HSE run on HfIn₂Se₃ in P2₁/m, monoclinic finished: theoretical least direct gap = 0.62 eV, theoretical band gap with spin-orbit coupling = 0.15 eV, theoretical least direct gap with spin-orbit coupling = 0.62 eV
r²SCAN+rVV10 run on Pu₂GaCsCl₈ in P2/m, monoclinic finished: theoretical least direct gap = 0.89 eV, theoretical band gap with spin-orbit coupling = 0.60 eV
HSE run on Ge2Ta2O7 in Cmc21 finished: theoretical least direct gap = 3.53 eV, theoretical band gap with spin-orbit coupling = 2.95 eV, theoretical least direct gap with spin-orbit coupling = 3.52 eV
HSE run on Li₄SiO₄ in Cmcm, orthorhombic finished: theoretical least direct gap = 7.35 eV, theoretical band gap with spin-orbit coupling = 7.35 eV